DFT results

[RPBE//r²SCAN+rVV10] α-cristobalite SiO2(101) slab with 4.9 single Si–OH groups per square nanometer of surface, reaction O-AlCl2* + H2O2 → O-AlCl(OOH)* + HCl (co-reactant's ligand exchange; following O-H* + AlCl3 → O-AlCl2* + HCl; the grafted Al is bonded to one O and one OH of the surface), lateral cell size 1.63 nm² (remark: r2SCAN+rVV10 missed its lab check on barriers; a higher saddle may lie on the way): activation energy from the adsorbed state = 1.31 eV, transition-state energy relative to the separated reactants = 0.87 eV, reverse activation energy relative to the adsorbed products = 0.68 eV
[RPBE//r²SCAN+rVV10] bare Ge(001)-2×1 surface, reaction GeH3SiH3(g) → GeH2SiH3* + H* (dissociative adsorption) at the two atoms of one dimer (bare Ge and bare Ge), lateral cell area of 2.56 nm² (remark: r2SCAN+rVV10 missed its lab check on barriers): activation energy from the adsorbed state = 0.49 eV, transition-state energy relative to the separated reactants = 0.68 eV, reverse reaction barrier = 1.58 eV, overall energy barrier (largest rise from any state to a later one) = 0.68 eV